1. PdAu4In(100) surface (C2/m), 17.4 Å film: hybrid DFT (HSE06) work function φ 4.9 eV
2. FePt2Ni2(11-20) surface (R3m), 9.3 Å film: r2SCAN+rVV10 work function φ 4.7 eV
3. MnCu3Al4(110) surface (P4/mmm), 8.2 Å film: DFT (r2SCAN) work function φ 4.6 eV
4. Y3InS(100) surface (Cmcm), 5.8 Å film: DFT (r2SCAN) work function φ 2.9 eV
5. IrCo2Ni2Al5(110) surface (P4mm), 4.1 Å film: DFT (PBEsol) work function φ 4.8 eV
6. Y5PtAu4(110) surface (P4/mmm), 7.5 Å film: DFT (r2SCAN) work function φ 3.3 eV
7. MgAg2Cu, (100) film, about 10 Å thick ({110} on the underlying tetragonal axes), with Cd for the outermost Ag: vdW-DF work function φ 3.6 eV
8. Mo2AlC(11-20) surface (R3m), 4.5 Å film: HISS work function φ 3.9 eV
9. IrNi3B2(100) surface (C2/m), 11.3 Å film: DFT (PBEsol) work function φ 5.2 eV
10. VMo6 (R-3m), (10-11) surface, 11.2 Å film: HSE12s work function φ 3.9 eV
11. MgLaPdSi2(100) surface (I-4m2), 10.4 Å film: DFT (PBEsol) work function φ 3.8 eV
12. rhombohedral NiS(11-20) surface, 18.8 Å film: DFT (PBEsol) work function φ 5.2 eV
13. Ta5Mo (P-3m1), (10-10) surface, 15.9 Å film: DFT (PBEsol) work function φ 3.9 eV
14. Hf2ZrC3(110) surface (I4/mmm), 4.6 Å film: DFT (PBEsol) (remark: doubtful) work function φ 3.1 eV
15. IrNi2Sb6(11-20) surface (P-31m), 13.3 Å film: r2SCAN+rVV10 work function φ 4.8 eV
16. CaAuZn3, (100)-oriented slab, about 8 Å thick, with Cu for the outermost Au: DFT (PBEsol) work function φ 3.6 eV